First-principles data

crystal  case  method  remark  harmonic wavenumber (intensity-weighted mean) [cm-1]
hydroxylated α-cristobalite SiO2(101) (single silanols, 4.9 OH/nm²)  band of the Si-O stretch of OH bonded to Si (mixed with the bend of OH bonded to Si; motion of the slab's own bonds; 5 modes per cell) at the reacting site before the step O-SiMe3* + HfCl4 → O-HfCl3* + SiMe3Cl (earlier: SiMe3(NMe2) binds at O-H and loses NMe2 as HNMe2), 1.6 nm² surface cell  PBEsol  such values missed their lab check in r2SCAN+rVV10  903